Simulation summary

compound, case, functional, remark, mean electrostatic potential at the upper layer's atoms minus the lower's [mV]
anti-aligned HfS2 bilayer in the AbC AcB registry, "1 GPa pressure applied perpendicular to the layers, first letter is the lowest site, anion sites in capitals", rev-vdW-DF2 with spin-orbit coupling, not checked against measurements, 39.5
two-quintuple-layer α-In2Se3 slab with stacking sequence AcBbA-BcCaB and both tetrahedral sides adjoining the van der Waals gap, "8 GPa pressure applied perpendicular to the layers, first letter is the lowest site, anion sites in capitals", HSE06 on r²SCAN+rVV10 geometries, "not checked against measurements; a layer's own planes slip at some shifts, so it may keep its form only by symmetry; the stacking is a saddle in r2SCAN+rVV10 once the layers' own planes may shear; rough at this method's coarser settings", 15.7